Simulation summary

r2SCAN+U run on rhombohedral FrNi(CO3)2 (space group R-3) finished: magnetic polarization J = 0.081 T, P(EF) = 100 %
r2SCAN+U run on monoclinic La3VO5(OH)3 (space group P21/m) finished: magnetic polarization J = 0.062 T
r2SCAN run on Ti3Ir2Sn3 (space group P-62m) finished: magnetic polarization J = 0.030 T, P(EF) = 9 %
r2SCAN+U run on monoclinic Sr4Ca4Mn7TiO24 (space group Cm) finished: magnetic polarization J = 0.081 T
r2SCAN run on monoclinic La4Ge2N (space group P21/m) finished: magnetic polarization J = 0.049 T, P(EF) = 31 %
r2SCAN+U+rVV10 run on monoclinic PbMn5Br12 (space group C2/m) finished: magnetic polarization J = 0.11 T
r2SCAN run on monoclinic Eu2Mo3O10(SeO3)2·H2O (space group P21/m) finished: magnetic polarization J = 0.40 T, P(EF) = 97 %
r2SCAN run on cubic Ca16Si17N34 (space group F-43m) finished: magnetic polarization J = 0.019 T, P(EF) = -69 %
r2SCAN+rVV10 run on monoclinic (ClO2)RhF5 (space group P21/c) finished: magnetic polarization J = 0.10 T
r2SCAN run on orthorhombic MnFeCuGe2 (space group Pmma) finished: magnetic polarization J = 0.80 T, P(EF) = -13 %
r2SCAN+rVV10 run on monoclinic Na2CaUTe4 (space group P2/m) finished: magnetic polarization J = 0.091 T, P(EF) = 100 %
r2SCAN run on monoclinic ScMn7Fe5 (space group Cm) finished: magnetic polarization J = 0.91 T, P(EF) = 5 %
r2SCAN run on monoclinic LiAg2RuF8 (space group P2/m) finished: magnetic polarization J = 0.20 T, P(EF) = -100 %
r2SCAN run on tetragonal CuMgZn2S4 (space group I-42m) finished: magnetic polarization J = 0.059 T, P(EF) = -58 %
r2SCAN+U+rVV10 run on rhombohedral LiV3I8 (space group R-3m) finished: magnetic polarization J = 0.24 T, P(EF) = 100 %
r2SCAN+rVV10 run on orthorhombic IrOF2 (space group Pca21) finished: magnetic polarization J = 0.22 T, P(EF) = 58 %
r2SCAN run on monoclinic ordered Ba1.5Ca0.5Ag (space group C2/m) finished: magnetic polarization J = 0.028 T, P(EF) = -8 %
r2SCAN run on tetragonal ScTi2Fe3 (space group P4/mmm) finished: magnetic polarization J = 0.37 T, P(EF) = -50 %
r2SCAN run on monoclinic Ni2Rh6Ga (space group C2/c) finished: magnetic polarization J = 0.41 T, P(EF) = -7 %
r2SCAN run on tetragonal MgMn5S8 (space group I-4m2) finished: magnetic polarization J = 0.21 T, P(EF) = 10 %
r2SCAN run on AcRhPO (space group P4/nmm) finished: magnetic polarization J = 0.065 T, P(EF) = 21 %
r2SCAN+U run on Na2Ni3F8 (space group C2/m) finished: magnetic polarization J = 0.43 T
r2SCAN run on CrNi2Pd6 (space group C2/m) finished: magnetic polarization J = 0.058 T, P(EF) = 70 %
r2SCAN+rVV10 run on monoclinic Eu3Ga2As4 (space group C2/c) finished: magnetic polarization J = 1.08 T, P(EF) = 100 %